DFT results

With r2SCAN shifted to the HSE06 gap, we obtain for antifluorite Sr2Si an optical absorption coefficient for vertical transitions at a wavelength of 589 nm of 12 per μm and a η_max of an ideal 0.5 μm thick solar cell (direct transitions only) of 24.9 %.
Calculations on Sr2Ag4AuGa3 [P-4m2] with DFT-r2SCAN yield a 400–700 nm absorption cross section per volume of a sphere in water in the small-particle limit of 32 μm²/μm³ and a 700–1350 nm absorption cross section per volume of a sphere in water in the small-particle limit of 3.5 μm²/μm³.
With DFT-r2SCAN, we obtain for Mg2WRh5B2 [P4/mbm] a volume of 13.1 Å3/atom.
With r2SCAN+U, we obtain for monoclinic Li3TiF6 an n-type DOS effective mass of 36 m_e, an effective density of states in the conduction band at 300 K of 5.5e+21 cm^-3, an energy of the next same-spin conduction band above the lowest conduction band of 0.00 eV, an energy offset to the CBM of the other spin channel of 0.68 eV, a valence-band density-of-states effective mass of 26 m_e and a Nv at 300 K of 3.4e+21 cm^-3.
With DFT-r2SCAN, we obtain for Pd3Cu2As [Cmmm, orthorhombic] an interband contribution to ε2 at 3 eV of 11 and an interband contribution to ε2 at 5 eV of 6.7.
With DFT-r2SCAN, we obtain for Ta4VS8 [P63/mmc, hexagonal] a mean net atomic charge of Ta from Bader analysis of 1.69 e, a mean net atomic charge of V from Bader analysis of 1.44 e and a mean net atomic charge of S from Bader analysis of -1.03 e.
With DFT-r2SCAN, we obtain for Ag3Zr2F14 [P-1] a volume of 14.9 Å3/atom.
Calculations on Rb2KLiTe2 [Ibam, orthorhombic] with r2SCAN+rVV10 yield a minimum Li–Te interatomic distance of 2.95 Å, a minimum K–Te interatomic distance of 3.36 Å and a minimum Rb–Te interatomic distance of 3.60 Å.
Calculations on TaRhCu [Imm2, orthorhombic] with DFT-r2SCAN yield a PDOS(EF) of tantalum 5d orbitals per eV per atom of Ta of 0.88, a PDOS(EF) of rhodium 4d orbitals per eV per atom of Rh of 0.49 and a PDOS(EF) of copper 3d orbitals per eV per atom of Cu of 0.11.
Calculations on Hf2TiZn5 [I4/mmm, tetragonal] with DFT-r2SCAN yield a 5d-projected electron count per Hf site in the occupied bands of 3.7, a normalized first moment of the occupied Hf 5d projected density of states about EF of -2.01 eV, a 3d-projected electron count per Ti site in the occupied bands of 3.4, a normalized first moment of the occupied Ti 3d projected density of states about EF of -1.78 eV, a 3d-projected electron count per Zn site in the occupied bands of 9.9 and a normalized first moment of the occupied Zn 3d projected density of states about EF of -7.68 eV.
Calculations on Mg2Ni2Ga [C2/c, monoclinic] with DFT-r2SCAN yield a reflectance at 450 nm of 53 %, a reflectance at 550 nm of 57 %, a reflectance at 633 nm of 61 % and a reflectance at 650 nm of 62 %.
Calculations on CaSn4Te5 [I4/mmm, tetragonal] with DFT-HSE06 yield a computed electronic band gap of 0.53 eV.
With DFT-r2SCAN, we obtain for Sc2PtZn3 [Fmmm] a free-carrier plasma frequency of 4.18 eV, a square root of the mean-square Fermi velocity of 4.92 ×10⁵ m/s, an interconnect figure of merit ρλ of 14.9 ×10⁻¹⁶ Ω m², a minimum plasma energy ħω_p of 3.17 eV, a maximum plasma frequency of 5.28 eV and a ρλ along the most favorable axis of 9.48 ×10⁻¹⁶ Ω m².
Calculations on C10H12O3 [P-1] with r2SCAN+rVV10 shifted to the HSE06 gap yield a 589 nm refractive index for polarization 25° off the c-axis of 1.53, a principal refractive index at 589 nm (36° from a) of 1.85 and an index of refraction at 34° to the b-axis for a wavelength of 589 nm of 1.87.
Calculations on BaPF [Cmcm, orthorhombic] with DFT-HSE06 yield a computed electronic band gap of 0.00 eV.
Calculations on SrPdAgGa2 [I-4m2, tetragonal] with DFT-r2SCAN yield a PDOS(EF) of strontium 4d orbitals per eV per atom of Sr of 0.39, a PDOS(EF) of palladium 4d orbitals per eV per atom of Pd of 0.24, a PDOS(EF) of silver 4d orbitals per eV per atom of Ag of 0.072, a PDOS(EF) of gallium 4s orbitals per eV per atom of Ga of 0.064 and a PDOS(EF) of gallium 4p orbitals per eV per atom of Ga of 0.55.